DFT results

CdZnTe2 (I-42d) | DFT (r2SCAN) | elastic constant C44 26.43 GPa | Poisson's ratio (Voigt–Reuss–Hill average) 0.312 | polycrystalline longitudinal elastic wave velocity vl 3.523 km s⁻¹ | polycrystalline shear wave velocity 1.840 km s⁻¹ | Debye temperature from elastic constants 194.2 K
InGaSe2 (P3m1) | rev-vdW-DF2 | calculated minimum vertical band gap 0.214 eV
La4PdPt3Si4 (C2) | DFT (PBEsol) | density of electronic states g(E) within roughly 0.4 eV on either side of the Fermi level 0.675 states/eV per atom | E_mix (ref. LaPdSi and LaPtSi, both I41md) -1.520 meV/atom
Ag2Fe2Rh8Al3Ga (I4/mmm) | MS1 (remark: doubtful: it includes the strain energy of another functional's geometry) | formation energy from the elements -0.52 eV atom⁻¹